Computed values

Formula & Space group & Case & Functional & Remark & Formation energy [eV] \\
\hline
MoNbS2Se2 & P3m1 & neutral missing selenium atom (site 2 of 4), 36-atom simulation cell, with respect to the elemental phases & PET-OMAD-S (machine-learned potential) & doubtful: it includes the strain energy of another functional's geometry & 3.13 \\
MoTaS2Se2 & P-6m2 & neutral antisite selenium on the sulfur sublattice, 24-atom simulation cell, with respect to the elemental phases & PET-OMAD-S (machine-learned potential) & doubtful: it includes the strain energy of another functional's geometry & 0.51 \\
PtSrSi & P2_13 & neutral missing silicon atom, 24-atom simulation cell, with respect to the elemental phases & PBE & - & 2.95 \\
SnBaP2O8 & C2/m & neutral missing oxygen atom (site 2 of 3), 36-atom simulation cell, with respect to the elemental phases & r2SCAN & - & 4.23 \\